Computed values

Formula, Space group, Functional, net magnetization [μ_B/atom]
cubic Mn3Pd20P6, Fm-3m, GGA-PBE, 0.49
monoclinic Ta4Cr2N3, C2/m, GGA-PBEsol, 0.21